Calculated properties

Si [Fd-3m, No. 227], ordered alloy formed by replacing 1 out of every 16 Si atoms with Al, electrically neutral F-43m cell of Si15Al, tensile test along [111], fully relaxed apart from the imposed strain by DFT-r2SCAN → shortest Si-Si distance (among the unstrained crystal's neighbours, at the highest stress) 2.37 Å, longest Si-Si distance (among the unstrained crystal's neighbours, at the highest stress) 2.86 Å, shortest Si-Al distance (among the unstrained crystal's neighbours, at the highest stress) 2.51 Å, longest Si-Al distance (among the unstrained crystal's neighbours, at the highest stress) 2.69 Å
(201) twin in C54-type TiSi2, cell axes named in order of increasing length, a, b, c by DFT-r2SCAN → shortest Si-Si distance 2.34 Å, shortest Si-Ti distance 2.40 Å, shortest Ti-Ti distance 2.88 Å
CoSi2 [Fm-3m, No. 225], fluorite phase, relaxed tensile test along [100], constant confining pressure of 8 GPa, σ and ε referenced to the hydrostatically compressed crystal by DFT-r2SCAN (remark: run without spin, though a magnetic state lies lower at the highest stress; past the first instability in r2SCAN) → shortest Si-Si distance (among the unstrained crystal's neighbours, at the highest stress) 2.34 Å, longest Si-Si distance (among the unstrained crystal's neighbours, at the highest stress) 4.20 Å, shortest Co-Si distance (among the unstrained crystal's neighbours, at the highest stress) 2.67 Å, longest Co-Si distance (among the unstrained crystal's neighbours, at the highest stress) 2.67 Å
Si-for-Ni substitution at the (011) twin boundary of MnP-structure NiSi, solute concentration per unit boundary area: 3.01 nm⁻² by DFT-r2SCAN → shortest Si-Si distance 2.42 Å, shortest Si-Ni distance 2.46 Å, Bader charge of the Si solute 0.09 e, expansion normal to the boundary, relative to the clean one 0.29 Å